{"formula": "Cs2RbPb2I7", "sg": "I4/mmm, No. 139", "xc": "r²SCAN+rVV10", "E_f [eV/atom]": -1.22}